Computed values

## RbInP (C2/m), (010) surface, 4.2 Å film
optPBE-vdW results
electron affinity χ: 1.9 eV

## Tl₂BeGeTe₄ (I4̄2m), (001) face, 16.4 Å film
DFT-HSE06 results
electron affinity χ: 4.3 eV

## CdCu₂GeSeTe₃ (Cm), (010) face, 4.3 Å film
DFT-r2SCAN results
electron affinity χ: 4.2 eV

## AlCrSe₃ (Cmc2₁), ultrathin sheet, 1 layer
DFT-r2SCAN results
electron affinity χ: 5.1 eV

## TlKCl₄ (I4₁/a), (001) face, 11.3 Å film
WC results
electron affinity χ: 5.3 eV

## SrLi₄As₂ (R3̄m), (112̄0) face, 6.6 Å film
HISS results
electron affinity χ: 3.0 eV

## TaNaOCl₄, neutral Na-site vacancy (V_Na) in a sheet, 28-atom cell
HSEsol results
electron affinity χ: 8.5 eV

## In₂B₂PAs₃ (Cm), (010) face, 5.6 Å film
r2SCAN+D3(BJ)-ATM results
electron affinity χ: 4.9 eV

## CuMgP (P6₃mc), (101̄0) face, 6.8 Å film
sX-LDA results
electron affinity χ: 4.2 eV

## GaRhSe₃ (P2₁/m), ultrathin sheet, 1 layer
DFT (LDA) results
electron affinity χ: 5.0 eV

## SbAsO₃ (P2₁/c), ultrathin sheet, 2 layers
r2SCAN+D3(BJ) results
electron affinity χ: 2.0 eV

## BaHAt (P4/nmm), (100) surface, 14.2 Å film
DFT-r2SCAN results
electron affinity χ: 1.4 eV

## zinc-blende indium phosphide (F4̄3m), (110) face, 6.2 Å film
mBEEF results
electron affinity χ: 4.6 eV
expt.: electron affinity = 4.38 eV (single crystal, (110) face, photoelectric threshold minus gap)

## GaO (Immm), (010) surface, 7.9 Å film
SCAN+rVV10 results
electron affinity χ: 3.2 eV

## In2SeS, neutral Se vacancy in a sheet, 32-atom cell
DFT-r2SCAN results
remark: doubtful
electron affinity χ: 4.5 eV

## PdScP (Pnma), (001) face, 3.7 Å film
DFT (LDA) results
electron affinity χ: 3.6 eV

## SnPb₃Se₄ (P4/mmm), (110) face, 6.1 Å film
HISS results
electron affinity χ: 2.9 eV

## AuNiBaP (P4/nmm), (100) face, 3.9 Å film
MVS results
electron affinity χ: 4.3 eV

## AlCuSSe (Cc), (010) face, 11.5 Å film
HISS results
electron affinity χ: 3.4 eV

## TlI-type thallium bromide, ultrathin sheet, 4 layers
DFT-HSE06 results
electron affinity χ: 2.6 eV

## MnTlAsI₆ (P312), (112̄0) face, 7.3 Å film
DFT-HSE06 results
electron affinity χ: 3.7 eV

## ordered ZnS₀.₂₅Se₀.₇₅ (P3m1), (112̄0) face, 3.9 Å film
HISS results
electron affinity χ: 2.8 eV

## Al₃InPAs₃ (R3m), (112̄0) face, 8.1 Å film
DFT-HSE06 results
electron affinity χ: 3.9 eV

## alpha-HGaO2 (Pnma), (010) surface, 5.9 Å film
DFT-r2SCAN results
electron affinity χ: 4.0 eV

## Sn₂BaTe₃ (P3̄m1), (112̄0) face, 9.2 Å film
mBEEF results
electron affinity χ: 2.9 eV

## BiSb₃Se₄Te₂ (Cm), ultrathin sheet, 3 layers
r2SCAN+D3(BJ) results
remark: doubtful
electron affinity χ: 4.7 eV

## CaWO4 (I41/a), (101) surface, 4.7 Å film
DFT-PBEsol results
electron affinity χ: 2.3 eV

## CaO₃, (010) thin film, about 9 Å thick, with S for the outermost O
DFT-HSE06 results
electron affinity χ: 3.0 eV

## GaAlAsSb (Pmc21), (010) surface, 7.2 Å film
HSE12s results
electron affinity χ: 3.9 eV

## half-Heusler ScNiBi (F-43m), (110) surface, 8.7 Å film
DFT (LDA) results
electron affinity χ: 3.9 eV

## CaH₂F₄ (Fddd), (010) face, 7.5 Å film
DFT-r2SCAN results
electron affinity χ: 1.1 eV

## NaCsTe (P4/nmm), (100) face, 13.1 Å film
MVS results
electron affinity χ: 1.2 eV